Computed values

HLE17 run on D022 Pd₃Ta finished: electronic DOS in a window of about ±0.4 eV centered on the Fermi energy = 0.512 states/eV per atom